1. oxygen vacancy near the Al$_{2}$O$_{3}$/Al$_{0.25}$Ga$_{0.75}$N(0001) interface, Ga-face (0001) Al$_{0.25}$Ga$_{0.75}$N/a-Al$_{2}$O$_{3}$ interface 1, site 3.0 Å into the Al$_{2}$O$_{3}$, bonded to 4 Al: HSE (remark: one site in one model) total spin magnetic moment (q = 0) 0.00 μ_B, shortest Al–Al internuclear distance across the vacancy with defect charge q = 0 2.56 Å